First-principles data

At the HSE06 (partly with r²SCAN force constants) + T-matrix and Boltzmann transport level, Fe on Ga's site in ZnInGaO4 (space group R3m) (ordered model, neutral, 5 unpaired electrons, 1e20 defects/cm³, averaged over directions) (remark: the same calculation in r2SCAN missed its lab check; leaves out scattering by the defect's spin or reorientation; the real, disordered material conducts heat much less well) shows a lattice thermal conductivity κ_L at room temperature in the mass-only approximation for defect scattering of 25.3 W m⁻¹ K⁻¹ and a lattice thermal conductivity at room temperature with defect scattering from force-constant changes only of 25.2 W m⁻¹ K⁻¹.

At the HSE06 (partly with r²SCAN force constants) + T-matrix and Boltzmann transport level, Hf on the Si site in 3C-carborundum (space group F-43m) (neutral defects at 1e20 cm⁻³) (remark: the same calculation in r2SCAN missed its lab check; from a small supercell, whose images affect the defect strongly) shows a lattice thermal conductivity κ_L at room temperature in the mass-only approximation for defect scattering of 183 W m⁻¹ K⁻¹ and a lattice thermal conductivity at room temperature with defect scattering from force-constant changes only of 302 W m⁻¹ K⁻¹.

At the HSE06 (partly with r²SCAN force constants) + T-matrix and Boltzmann transport level, interstitial Mg in α-aluminum(III) oxide (N_defect = 1e20 cm^-3, charge state +2, free-carrier scattering omitted) (remark: the same calculation in r2SCAN missed its lab check on dopants that give free carriers; the defect's scattering is probably a little low) shows a κ_L (⊥ c, 300 K) of 30.4 W m⁻¹ K⁻¹ and a κ_L ∥ c at room temperature of 31.3 W m⁻¹ K⁻¹.

According to r²SCAN + T-matrix and Boltzmann transport, Zr on the Al site in wurtzite aluminium nitride (neutral spin-1/2 defects at 1×10²⁰ cm⁻³, direction-averaged) (remark: this method missed its lab check; leaves out scattering by the defect's spin or reorientation; the change in the bonds probably reaches beyond the atoms calculated; the force constants are rough) has a lattice thermal conductivity κ_L at room temperature in the mass-only approximation for defect scattering of 162 W m⁻¹ K⁻¹ and a lattice thermal conductivity at room temperature with defect scattering from force-constant changes only of 110 W m⁻¹ K⁻¹.

At the PBEsol (partly with r²SCAN force constants) + T-matrix and Boltzmann transport level, In on the Al site in B3 aluminium antimonide (zero net charge) (remark: the same calculation in r2SCAN missed its lab check) shows a κ_L at room temperature with 1 × 10¹⁷ defects/cm³ of 40.7 W m⁻¹ K⁻¹, a κ_L at room temperature with 1 × 10¹⁸ defects/cm³ of 40.1 W m⁻¹ K⁻¹, a phonon contribution to the thermal conductivity at room temperature with 1 × 10¹⁹ defects per cm³ of 36.0 W m⁻¹ K⁻¹, a k_ph (300 K, defect conc. 1e20 cm⁻³) of 23.8 W m⁻¹ K⁻¹ and a lattice thermal conductivity κ_L (300 K, 1e21 defects/cm³) of 10.9 W m⁻¹ K⁻¹.

At the HSE06 (partly with r²SCAN force constants) + T-matrix and Boltzmann transport level, Zn on Mg's site in MgO (space group Fm-3m) (neutral, 1e20 defects/cm³) (remark: the same calculation in r2SCAN missed its lab check) shows a k_L (T = 300 K, boundary scattering length 20 nm) of 18.3 W m⁻¹ K⁻¹, a k_L (T = 300 K, boundary scattering length 100 nm) of 28.8 W m⁻¹ K⁻¹ and a k_L (T = 300 K, boundary scattering length 1000 nm) of 38.2 W m⁻¹ K⁻¹.

According to HSE06 (partly with r²SCAN force constants) + T-matrix and Boltzmann transport, Mg on the Ga site in beta-gallium sesquioxide (octahedral Ga site, -1 charge state, free-carrier scattering neglected, defect concentration 1×10²⁰ cm⁻³, directionally averaged) (remark: the same calculation in r2SCAN missed its lab check on dopants that give free carriers; the defect's scattering is probably a little low) has a lattice thermal conductivity at room temperature with defect scattering from force-constant changes only of 15.9 W m⁻¹ K⁻¹.

At the HSE06 (partly with r²SCAN force constants) + T-matrix and Boltzmann transport level, Au on the Si site in zinc-blende Ge0.5Si0.5 (modeled as ordered, charge state q = -1, no phonon scattering by electrons or holes) (remark: the same calculation in r2SCAN missed its lab check on dopants that give free carriers; rough, as it's largely extrapolated to long waves; rough, as its electronic state depends on the k-points; the real, disordered material conducts heat much less well; the force constants are rough) shows a lattice thermal conductivity κ_L (300 K, 1e21 defects/cm³) of 8.22 W m⁻¹ K⁻¹.

According to PBEsol (partly with r²SCAN force constants) + T-matrix and Boltzmann transport, C on the O site in monoclinic hafnium(IV) oxide (space group P21/c) (O site with CN = 3, q = -2, excl. free-carrier scattering, direction-averaged) (remark: the same calculation in r2SCAN missed its lab check on dopants that give free carriers; the defect's scattering is probably a little low; the host's anharmonic force constants fit less well than usual) has a κ_L at room temperature with 1 × 10¹⁷ defects/cm³ of 13.1 W m⁻¹ K⁻¹, a κ_L at room temperature with 1 × 10¹⁸ defects/cm³ of 13.1 W m⁻¹ K⁻¹, a phonon contribution to the thermal conductivity at room temperature with 1 × 10¹⁹ defects per cm³ of 12.8 W m⁻¹ K⁻¹, a k_ph (300 K, defect conc. 1e20 cm⁻³) of 10.9 W m⁻¹ K⁻¹ and a lattice thermal conductivity κ_L (300 K, 1e21 defects/cm³) of 6.27 W m⁻¹ K⁻¹.

At the r²SCAN + T-matrix and Boltzmann transport level, Ag on the In site in bixbyite diindium trioxide (space group Ia-3) (In site with C2 symmetry, neutral charge state, defect concentration 1 × 10²⁰ cm⁻³) (remark: this method missed its lab check; the change in the bonds probably reaches beyond the atoms calculated) shows a lattice thermal conductivity κ_L at room temperature in the mass-only approximation for defect scattering of 13.4 W m⁻¹ K⁻¹ and a lattice thermal conductivity at room temperature with defect scattering from force-constant changes only of 12.7 W m⁻¹ K⁻¹.

According to PBEsol (partly with r²SCAN force constants) + T-matrix and Boltzmann transport, Fe on the Si site in β-trisilicon tetranitride (space group P63/m) (charge state -1, 5 unpaired electrons, free-carrier scattering neglected, directionally averaged) (remark: the same calculation in r2SCAN missed its lab check on dopants that give free carriers; the defect's scattering is probably a little low; leaves out scattering by the defect's spin or reorientation; this method makes the pure crystal's conductivity far too high) has a κ_L at room temperature with 1 × 10¹⁷ defects/cm³ of 163 W m⁻¹ K⁻¹, a κ_L at room temperature with 1 × 10¹⁸ defects/cm³ of 160 W m⁻¹ K⁻¹, a phonon contribution to the thermal conductivity at room temperature with 1 × 10¹⁹ defects per cm³ of 138 W m⁻¹ K⁻¹, a k_ph (300 K, defect conc. 1e20 cm⁻³) of 78.1 W m⁻¹ K⁻¹ and a lattice thermal conductivity κ_L (300 K, 1e21 defects/cm³) of 31.8 W m⁻¹ K⁻¹.

According to HSE06 (partly with r²SCAN force constants) + T-matrix and Boltzmann transport, Sn on P's site in zinc-blende GaP (space group F-43m) (charge -1, no free-carrier scattering) (remark: the same calculation in r2SCAN missed its lab check on dopants that give free carriers; the defect's scattering is probably a little low) has a κ_L at room temperature with 1 × 10¹⁷ defects/cm³ of 113 W m⁻¹ K⁻¹, a κ_L at room temperature with 1 × 10¹⁸ defects/cm³ of 105 W m⁻¹ K⁻¹, a phonon contribution to the thermal conductivity at room temperature with 1 × 10¹⁹ defects per cm³ of 76.5 W m⁻¹ K⁻¹, a k_ph (300 K, defect conc. 1e20 cm⁻³) of 41.1 W m⁻¹ K⁻¹ and a lattice thermal conductivity κ_L (300 K, 1e21 defects/cm³) of 18.1 W m⁻¹ K⁻¹.

At the r²SCAN + T-matrix and Boltzmann transport level, Ru on the Ga site in wurtzite gallium mononitride (N_defect = 1e20 cm^-3, charge state +1, free-carrier scattering omitted) (remark: this method missed its lab check on dopants that give free carriers; the defect's scattering is probably a little low) shows a κ_L (⊥ c, 300 K) of 145 W m⁻¹ K⁻¹ and a κ_L ∥ c at room temperature of 135 W m⁻¹ K⁻¹.

At the PBEsol (partly with r²SCAN force constants) + T-matrix and Boltzmann transport level, Sb on B's site in BN (space group F-43m) (neutral) (remark: the same calculation in r2SCAN missed its lab check; rough, as it's largely extrapolated to long waves; from a small supercell, whose images affect the defect strongly) shows a lattice thermal conductivity κ_L (300 K, 1e21 defects/cm³) of 57.9 W m⁻¹ K⁻¹.

At the r²SCAN + T-matrix and Boltzmann transport level, substitutional Se in elemental silicon-I (charge state +1, 1 unpaired electron, free-carrier scattering neglected) (remark: this method missed its lab check on dopants that give free carriers; leaves out scattering by the defect's spin or reorientation) shows a κ_L at room temperature with 1 × 10¹⁷ defects/cm³ of 164 W m⁻¹ K⁻¹, a κ_L at room temperature with 1 × 10¹⁸ defects/cm³ of 159 W m⁻¹ K⁻¹, a phonon contribution to the thermal conductivity at room temperature with 1 × 10¹⁹ defects per cm³ of 131 W m⁻¹ K⁻¹ and a k_ph (300 K, defect conc. 1e20 cm⁻³) of 71.9 W m⁻¹ K⁻¹.

At the PBEsol (partly with r²SCAN force constants) + T-matrix and Boltzmann transport level, substitutional Co in cubic diamond (carbon) (charge state +1, free-carrier scattering neglected) (remark: the same calculation in r2SCAN missed its lab check on dopants that give free carriers; rough, as it's largely extrapolated to long waves; from a small supercell, whose images affect the defect strongly) shows a lattice thermal conductivity κ_L (300 K, 1e21 defects/cm³) of 187 W m⁻¹ K⁻¹.

According to r²SCAN + T-matrix and Boltzmann transport, Al on the Sn site in rutile tin(IV) oxide (direction-averaged, q = -1, n_def = 1e20 cm⁻³, carrier-phonon scattering not included) (remark: this method missed its lab check on dopants that give free carriers; the defect's scattering is probably a little low) has a k_L (T = 300 K, boundary scattering length 20 nm) of 10.5 W m⁻¹ K⁻¹, a k_L (T = 300 K, boundary scattering length 100 nm) of 19.4 W m⁻¹ K⁻¹ and a k_L (T = 300 K, boundary scattering length 1000 nm) of 30.4 W m⁻¹ K⁻¹.

According to r²SCAN + T-matrix and Boltzmann transport, interstitial Ni in cubic boron monophosphide (neutral defects at 1e20 cm⁻³) (remark: this method missed its lab check) has a k_L (T = 300 K, boundary scattering length 20 nm) of 31.0 W m⁻¹ K⁻¹, a k_L (T = 300 K, boundary scattering length 100 nm) of 81.3 W m⁻¹ K⁻¹ and a k_L (T = 300 K, boundary scattering length 1000 nm) of 151 W m⁻¹ K⁻¹.

At the HSE06 (partly with r²SCAN force constants) + T-matrix and Boltzmann transport level, the As vacancy in zinc-blende indium monoarsenide (N_defect = 1e20 cm^-3, charge state +3, free-carrier scattering omitted) (remark: the same calculation in r2SCAN missed its lab check on dopants that give free carriers; the defect's scattering is probably a little low; a lower structure may have been missed; this charge state may not be the stable one) shows a k_L (T = 300 K, boundary scattering length 20 nm) of 2.25 W m⁻¹ K⁻¹, a k_L (T = 300 K, boundary scattering length 100 nm) of 3.76 W m⁻¹ K⁻¹ and a k_L (T = 300 K, boundary scattering length 1000 nm) of 5.84 W m⁻¹ K⁻¹.

According to PBEsol (partly with r²SCAN force constants) + T-matrix and Boltzmann transport, Y on the Ge site in rutile germanium(IV) oxide (space group P42/mnm) (direction-averaged, q = -1, n_def = 1e20 cm⁻³, carrier-phonon scattering not included) (remark: the same calculation in r2SCAN missed its lab check on dopants that give free carriers; the defect's scattering is probably a little low; rough, as an atom is too loosely held to be harmonic) has a k_L (T = 300 K, boundary scattering length 20 nm) of 11.6 W m⁻¹ K⁻¹, a k_L (T = 300 K, boundary scattering length 100 nm) of 19.5 W m⁻¹ K⁻¹ and a k_L (T = 300 K, boundary scattering length 1000 nm) of 28.6 W m⁻¹ K⁻¹.

According to PBEsol (partly with r²SCAN force constants) + T-matrix and Boltzmann transport, C on the Be site in wurtzite beryllium monoxide (q = -4, C relaxed off-site to a vacancy–interstitial-like geometry, no electron–phonon scattering, defect density 1e20 cm⁻³, isotropic average) (remark: the same calculation in r2SCAN missed its lab check on dopants that give free carriers) has a lattice thermal conductivity κ_L at room temperature in the mass-only approximation for defect scattering of 362 W m⁻¹ K⁻¹.

According to HSE06 (partly with r²SCAN force constants) + T-matrix and Boltzmann transport, N on the As site in c-boron monoarsenide (q = -1, S = 1/2, N relaxed off-site, no electron-phonon scattering, defect density 1e20 cm⁻³) (remark: the same calculation in r2SCAN missed its lab check on dopants that give free carriers; leaves out scattering by the defect's spin or reorientation; from a small supercell, whose images affect the defect strongly) has a k_L (T = 300 K, boundary scattering length 20 nm) of 18.3 W m⁻¹ K⁻¹, a k_L (T = 300 K, boundary scattering length 100 nm) of 45.7 W m⁻¹ K⁻¹ and a k_L (T = 300 K, boundary scattering length 1000 nm) of 85.8 W m⁻¹ K⁻¹.

At the PBEsol (partly with r²SCAN force constants) + T-matrix and Boltzmann transport level, Sb on In's site in zinc-blende InP (space group F-43m) (charge +1, 1 unpaired electron, no free-carrier scattering, 1e20 defects/cm³) (remark: the same calculation in r2SCAN missed its lab check on dopants that give free carriers; the defect's scattering is probably a little low; leaves out scattering by the defect's spin or reorientation; from a small supercell, whose images affect the defect strongly) shows a lattice thermal conductivity at room temperature with defect scattering from force-constant changes only of 20.2 W m⁻¹ K⁻¹.

According to PBEsol (partly with r²SCAN force constants) + T-matrix and Boltzmann transport, C on the Zr site in m-zirconium(IV) oxide (neutral, off-site C, vacancy–interstitial-like, defect concentration 1×10²⁰ cm⁻³, directionally averaged) (remark: the same calculation in r2SCAN missed its lab check; the host's anharmonic force constants fit less well than usual) has a lattice thermal conductivity κ_L at room temperature in the mass-only approximation for defect scattering of 10.3 W m⁻¹ K⁻¹ and a lattice thermal conductivity at room temperature with defect scattering from force-constant changes only of 7.79 W m⁻¹ K⁻¹.

At the PBEsol (partly with r²SCAN force constants) + T-matrix and Boltzmann transport level, Sn on Al's site in zinc-blende AlP (space group F-43m) (charge +1, no free-carrier scattering, 1e20 defects/cm³) (remark: the same calculation in r2SCAN missed its lab check on dopants that give free carriers) shows a lattice thermal conductivity κ_L at room temperature in the mass-only approximation for defect scattering of 39.5 W m⁻¹ K⁻¹.

According to r²SCAN + T-matrix and Boltzmann transport, Cr on the Ga site in zinc-blende gallium monoarsenide (space group F-43m) (1 × 10^20 defects per cm^3, each with charge -1 and 4 unpaired electrons, no phonon scattering by free carriers) (remark: this method missed its lab check on dopants that give free carriers; the defect's scattering is probably a little low; leaves out scattering by the defect's spin or reorientation; rough, as its electronic state depends on the k-points; sensitive to a small gap between the defect's levels) has a lattice thermal conductivity at room temperature with defect scattering from force-constant changes only of 15.9 W m⁻¹ K⁻¹.

At the HSE06 (partly with r²SCAN force constants) + T-matrix and Boltzmann transport level, P on Al's site in zinc-blende AlAs (space group F-43m) (charge +2, no free-carrier scattering, 1e20 defects/cm³) (remark: the same calculation in r2SCAN missed its lab check on dopants that give free carriers; the defect's scattering is probably a little low) shows a lattice thermal conductivity at room temperature with defect scattering from force-constant changes only of 59.2 W m⁻¹ K⁻¹.